{"formula": "Sc4MgRhGa2", "sg": "R-3m", "xc": "r2SCAN", "Sc 3d orbital occupancy per atom": 1.9, "centroid of the occupied Sc 3d PDOS (EF = 0) [eV]": -1.90, "Rh 4d orbital occupancy per atom": 8.4, "centroid of the occupied Rh 4d PDOS (EF = 0) [eV]": -2.81, "Ga 4s orbital occupancy per atom": 1.3, "centroid of the occupied Ga 4s PDOS (EF = 0) [eV]": -6.71}
{"formula": "CsH2Br3", "sg": "C2/c", "xc": "r²SCAN+rVV10", "magnitude of the H quadrupole coupling constant [MHz]": 0.061, "max. NQR freq. (H) [MHz]": 0.046}
{"formula": "Mo2Ga", "sg": "I4/mmm", "xc": "r2SCAN", "shortest Mo–Mo bond length [angstrom]": 2.66, "dNN(Mo–Ga) [angstrom]": 2.75}
{"formula": "potassium iron(III) sulfate", "sg": "C2/m", "xc": "r²SCAN+U", "electron band mass [mₑ]": 36.00}
{"formula": "CsCdZnF6", "sg": "Imma", "xc": "r2SCAN", "F 2p orbital occupancy per atom": 5.7, "centroid of the occupied F 2p PDOS (EF = 0) [eV]": -2.11}
{"formula": "Ti4Mn3Al", "sg": "P4/mmm", "xc": "r2SCAN", "dNN(Ti–Mn) [angstrom]": 2.54, "dNN(Ti–Al) [angstrom]": 2.76}
{"formula": "Sc2ZrP2", "sg": "P4/mbm", "xc": "r2SCAN", "real part ε1 of the complex permittivity for 633 nm light": 7.0, "absorptive part ε2 of the complex permittivity for 633 nm light": 16}
{"formula": "La2Pd6Sb", "sg": "C2/m", "xc": "r2SCAN", "D(EF) [per eV per atom]": 0.75}
{"formula": "ErCuSb2", "sg": "P4/nmm", "xc": "r2SCAN", "principal EFG component Vzz at the Cu site [×10²¹ V/m²]": 0.12, "η of the EFG at Cu": 0.00, "magnitude of the Cu quadrupole coupling constant [MHz]": 0.623, "max. NQR freq. (Cu) [MHz]": 0.312}
{"formula": "Mg2Ta2O7", "sg": "P-1", "xc": "r²SCAN + SOC", "spin-orbit-induced spin splitting in the valence band [meV]": 0.00, "spin-splitting parameter α of the valence band [eV Å]": 0.00, "CB spin splitting [meV]": 0.00, "spin-splitting coefficient α for conduction electrons [eV Å]": 0.00}
{"formula": "MnZnGa2", "sg": "P4/mmm", "xc": "r2SCAN", "maximum spin moment within an atomic sphere [μB]": 3.62}
{"formula": "LiCoAlF6", "sg": "P42nm", "xc": "r²SCAN+U", "avg. spin mag. moment per Co (own + induced) [μB]": 3}